Simulation summary

DFT-PBEsol run on (111)-oriented face-centered cubic gold surface, 18.8 Å thick layer finished: average nearest-neighbour interatomic distance = 2.893 Å, slab thickness between the outermost nuclei = 16.55 Å, shortest interatomic distance d_min = 2.889 Å